compound; system; method; remark; result
F on O's site in amorphous InGaZnO4; at an O site originally bonded to Ga at 1.81 Å, Zn at 2.00 Å, In at 2.10 Å, Fermi level at the conduction band minimum, against ½F2 and ½O2; DD-PBE0; "a learned potential made the glass; not checked against measurements; one site in one model; includes a lasting rearrangement of the glass"; E_f (q = -1) 0.38 eV
Al(N(CH3)3)/IrAl(110) (Al/Ir-terminated); -; rev-vdW-DF2; this method missed its lab check; formation energy ΔE_f with respect to solid aluminum and gaseous CH4, NH3 and H2 0.17 eV
Rh(cyclo[CCH2CH2CHCHCH2CH2CH])/Rh(211); -; r2SCAN+rVV10//rev-vdW-DF2; "the same calculation in rev-vdW-DF2 missed its lab check; the slab's lower magnetic state isn't used"; reaction energy of formation from solid rhodium, gaseous CH4 and gaseous H2 6.66 eV
Mo(CH3NCH2)(N(CH3)2)3 adsorbed on Mo(110) precovered with 14.3 Si per nm²; surface cell area 1.75 nm²; optB88-vdW//rev-vdW-DF2; "the same calculation in rev-vdW-DF2 missed its lab check on clean surfaces; an adsorbed state may be short-lived"; "formation energy ΔE_f with respect to solid molybdenum and gaseous CH4, NH3 and H2 6.33 eV; shift in adsorption energy vs. the clean surface (positive if weaker) 1.88 eV"
CH2C(O)CHC(CH2)O adsorbed on the Ru (10-15) facet; -; rev-vdW-DF2; this method missed its lab check; energy of formation from CH4(g), H2O(g) and H2(g) 3.20 eV
absorbed moisture (a single H2O, molecular or as two -OH groups) in amorphous indium-gallium-zinc oxide with a metal atom ratio of 2:1:1; mean over sites beside voids, Fermi level at the conduction band minimum, against water vapour; HISS; "a learned potential made the glass; not checked against measurements, and a related check on crystals missed; without dispersion"; "formation energy (charge 0, as two hydroxyls) -1.08 eV; formation energy (charge 0, as a whole molecule) -0.48 eV"
adsorbed H atom on F-precovered Ir(211), F precoverage 14.6 × 10¹⁴ cm⁻²; surface cell area 1.09 nm²; optB88-vdW//rev-vdW-DF2; "the same calculation in rev-vdW-DF2 missed its lab check on clean surfaces; the layer has a lower arrangement that the search missed"; "E_form (ref. H2(g)) -0.16 eV; shift in adsorption energy vs. the clean surface (positive if weaker) 0.55 eV"